Calculated properties

Calculations on rhombohedral CaGe2Zn (space group R-3m, rhombohedral) with LDA yield a volume of 19.5 Å³ per atom.

With PET-OMat-S (machine-learned potential), we obtain for rhombohedral KRhSe2 (space group R3m, rhombohedral) a lowest optical phonon at the zone centre (negative if imaginary) of 94.16 cm⁻¹.

With GGA-PBEsol, we obtain for tetragonal BaInLa2N (space group P4/mmm, tetragonal) (remark: without LO-TO splitting) a highest zone-center phonon of 260 cm⁻¹.

With HSE, we obtain for orthorhombic ordered Mg0.5Zn0.5Se (space group Pna21, orthorhombic) a volume of 24.8 Å³ per atom.

With RPA@r2SCAN, we obtain for tetragonal ordered LaP0.5Sb0.5 (space group P4/mmm, tetragonal) (remark: doubtful: it includes the strain energy of another functional's geometry) a formation energy of -1.46 eV per atom.

Calculations on cubic Ni3Rh (space group Pm-3m, cubic) with PBEsol+DMFT yield a largest lasting moment of a d shell in the paramagnet of 0.264 μB, a largest instantaneous moment of a d shell of 1.228 μB and a mass enhancement of the quasiparticles of 1.817.

Calculations on orthorhombic SiTa (space group Pnma, orthorhombic) (+1% [001] uniaxial strain) with HSEsol+SOC yield a theoretical band gap of 0.00 eV.

Calculations on tetragonal As4BeGe2Mg (space group I-4, tetragonal) with MACE-MPA-0 (machine-learned potential) yield a lowest optical phonon at the zone centre (negative if imaginary) of 81.16 cm⁻¹.

With r²SCAN, we obtain for monoclinic ordered Zn0.25Mg0.75Se0.25Te0.5S0.25 (space group Pm, monoclinic) a formation energy of -1.12 eV per atom.

With GGA-PBEsol, we obtain for tetragonal As2In3Sb (space group I-4m2, tetragonal) a volume of 30.3 Å³ per atom.

With EV93, we obtain for monoclinic Mg2O7V2 (space group C2/m, monoclinic) a mean electronic relative permittivity of 4.122 and a long-wavelength refractive index (mean over directions) of 2.030.

Calculations on trigonal ordered InP0.25Sb0.75 (space group P3m1, trigonal) (lattice parameters set to In4AsSb3 values) with r²SCAN yield a density of states within about 0.2 eV of the Fermi level of 0.041 states/eV per atom.

Calculations on tetragonal ordered ZnS0.75Te0.25 (space group I-42m, tetragonal) with GGA-PBEsol yield a formation energy of -0.69 eV per atom.

With HSE, we obtain for monoclinic ordered In0.75Ga0.25P0.5Sb0.5 (space group Cm, monoclinic) (remark: doubtful: the gap is so narrow that the bands may be inverted) an electron effective mass of 0.04 electron masses.

With HSE06+BSE, we obtain for Li4Sr3SnGeN6 (space group Cm) a refractive index at 589 nm with excitons of 2.537.

With r²SCAN, we obtain for tetragonal AgLi2PSe4 (space group I-42m, tetragonal) a formation energy of -0.65 eV per atom.